* HoHg(110) deposited on indium antimonide (110): r2SCAN+rVV10 with HSE06 band edges (remark: this method failed a lab check: a barrier's change between two metals on one substrate; 4f levels left out) n-SBH -0.24 eV, p-SBH 0.33 eV
* silicon carbide (110) (zinc blende structure)–cadmium(0001) interface: r2SCAN+rVV10 with HSE06 band edges n-SBH 0.60 eV
* lithium niobate (11-20)/lithium peroxide (11-20) interface: r2SCAN+rVV10 work per unit area to separate the interface into two free surfaces 1.48 J m⁻², d$_{min}$ (film–substrate) 1.74 Å, dipole potential step across the interface 1.46 eV
* copper tantalum sulfide (100) on top of strontium bismuth tantalate (100): r2SCAN+rVV10 with HSE06 band edges valence band offset (Cu$_{3}$TaS$_{4}$ relative to SrBi$_{2}$Ta$_{2}$O$_{9}$) 1.53 eV, conduction band offset (Cu$_{3}$TaS$_{4}$ relative to SrBi$_{2}$Ta$_{2}$O$_{9}$) 0.64 eV
* In0.25Al0.75As0.125P0.875/In0.4375Ga0.5625P on GaAs(001): HSE06 + SOC conduction band offset (In$_{0.4375}$Ga$_{0.5625}$P relative to In$_{0.25}$Al$_{0.75}$As$_{0.125}$P$_{0.875}$) 0.230 eV, valence band offset (In$_{0.25}$Al$_{0.75}$As$_{0.125}$P$_{0.875}$ relative to In$_{0.4375}$Ga$_{0.5625}$P) -0.296 eV, theoretical energy gap of In$_{0.25}$Al$_{0.75}$As$_{0.125}$P$_{0.875}$ 2.021 eV, theoretical energy gap of In$_{0.4375}$Ga$_{0.5625}$P 1.955 eV
* interface of indium antimonide with In$_{x}$Al$_{1-x}$Sb (x = 0.8125), strained to InSb (110): HSE06 + SOC conduction band offset (In$_{0.8125}$Al$_{0.1875}$Sb relative to InSb) 0.144 eV, valence band offset (InSb relative to In$_{0.8125}$Al$_{0.1875}$Sb) 0.054 eV, theoretical energy gap of InSb 0.077 eV, theoretical energy gap of In$_{0.8125}$Al$_{0.1875}$Sb 0.275 eV
* Lu$_{5}$Si$_{3}$ deposited on silicon(100), with Bi segregation: r2SCAN with HSE06 band edges (remark: this method failed its lab check) n-SBH 0.19 eV, p-SBH 0.93 eV
* a-Ti$_{0.9}$Ba$_{0.1}$O$_{1.63}$N$_{0.18}$ on top of 4H-SiC: r2SCAN with hybrid band edges (remark: a learned potential made the glass) valence band offset (4H-SiC relative to Ti$_{0.9}$Ba$_{0.1}$O$_{1.63}$N$_{0.18}$) 1.524 eV
* interstitial O at the type-A CoSi$_{2}$(111)/Si(111) interface, areal density 1.95 × 10¹⁴ cm⁻²: r2SCAN (remark: the contact is strongly strained; a lone dopant may differ; an idealized interface; this method failed its lab check) energy change on moving the impurity from bulk silicon to the interface -0.25 eV, segregation energy E$_{seg}$ from the CoSi$_{2}$ interior -1.58 eV, relative solute energy in bulk CoSi$_{2}$ (solute in bulk Si taken as zero) 1.33 eV
* pentatitanium trisilicide deposited on SiGe(100): r2SCAN with HSE06 band edges n-SBH 0.58 eV, p-SBH 0.45 eV
* Cr(110) on BeO(10−10) (wurtzite structure): r2SCAN+rVV10 with HSE06 band edges n-SBH 5.04 eV
* lanthanum aluminate (10−14) (rhombohedral perovskite structure)–iron(110) interface: r2SCAN+rVV10 (remark: this method failed a lab check: a work of adhesion's change between two substrates) reversible work per unit area to separate the interface into two free surfaces 1.77 J m⁻², work of adhesion (capped at twice the metal surface energy) 1.77 J m⁻², contact angle θ 112 degrees
* niobium digermanide (10-10) deposited on AlInP$_{2}$(100) [zincblende (110)]: r2SCAN+rVV10 with HSE06 band edges (remark: this method failed a lab check: a barrier's change between two metals on one substrate) n-SBH 0.97 eV, p-SBH 1.22 eV
* interface of In$_{0.0625}$Al$_{0.625}$Ga$_{0.3125}$P with Al$_{x}$Ga$_{1-x}$P (x = 0.5625), strained to GaAs$_{0.125}$P$_{0.875}$ (001): HSE06 + SOC conduction band offset (Al$_{0.5625}$Ga$_{0.4375}$P relative to In$_{0.0625}$Al$_{0.625}$Ga$_{0.3125}$P) 0.035 eV, valence band offset (In$_{0.0625}$Al$_{0.625}$Ga$_{0.3125}$P relative to Al$_{0.5625}$Ga$_{0.4375}$P) -0.014 eV, theoretical energy gap of In$_{0.0625}$Al$_{0.625}$Ga$_{0.3125}$P 2.195 eV, theoretical energy gap of Al$_{0.5625}$Ga$_{0.4375}$P 2.216 eV
* TaMoN deposited on diamond(111): r2SCAN interfacial energy 1.42 J m⁻²
* Ho on InGaP2(110): r2SCAN interfacial energy -4.12 J m⁻²
* zinc germanium arsenide (110)/cadmium silicon arsenide (110) interface: r2SCAN+rVV10 reversible work per unit area to separate the interface into two free surfaces 1.62 J m⁻², closest approach of atoms across the junction 2.37 Å, potential energy step across the interfacial dipole layer 0.15 eV
* germanium(110)/ScAl$_{3}$N$_{4}$(010) [wurtzite (11-20)] interface: r2SCAN+rVV10 work per unit area to separate the interface into two free surfaces 1.47 J m⁻², d$_{min}$ (film–substrate) 1.92 Å, dipole potential step across the interface 1.68 eV
* Cl as an interstitial at the interface of PtSi(110) on Si0.5Ge0.5(111), 0.63×10¹⁴ per cm²: r2SCAN (remark: an idealized interface; this method failed its lab check) segregation energy E$_{seg}$ from the Si$_{0.5}$Ge$_{0.5}$ interior -2.40 eV, segregation energy E$_{seg}$ from the PtSi interior -4.94 eV
* Fm-3m PbSe(100) on Cmc21 Ag2GeS3(010): r2SCAN+rVV10 work per unit area to separate the interface into two free surfaces 0.60 J m⁻², d$_{min}$ (film–substrate) 2.41 Å, dipole potential step across the interface -0.83 eV
* interface of In$_{x}$Ga$_{1-x}$N (x = 0.0625) with Al$_{x}$Ga$_{1-x}$N (x = 0.6875), strained to GaN (0001): HSE06 + SOC (remark: this method failed a lab check: barrier for holes) valence band offset (In$_{0.0625}$Ga$_{0.9375}$N relative to Al$_{0.6875}$Ga$_{0.3125}$N) 0.491 eV
* Zr$_{2}$Ni deposited on gallium antimonide (100): r2SCAN interfacial energy -0.15 J m⁻²
* Hg0.5625Zn0.3125Cd0.125S0.25Se0.75/MgSe on InP(001): HSE06 + SOC conduction band offset (MgSe relative to Hg$_{0.5625}$Zn$_{0.3125}$Cd$_{0.125}$S$_{0.25}$Se$_{0.75}$) 1.800 eV, valence band offset (Hg$_{0.5625}$Zn$_{0.3125}$Cd$_{0.125}$S$_{0.25}$Se$_{0.75}$ relative to MgSe) 1.006 eV, theoretical energy gap of Hg$_{0.5625}$Zn$_{0.3125}$Cd$_{0.125}$S$_{0.25}$Se$_{0.75}$ 0.717 eV, theoretical energy gap of MgSe 3.524 eV
* iridium(100) deposited on potassium uranate (001): r2SCAN+rVV10 with HSE06 band edges (remark: this method failed a lab check: a barrier's change between two metals on one substrate) n-SBH 1.98 eV, p-SBH 1.30 eV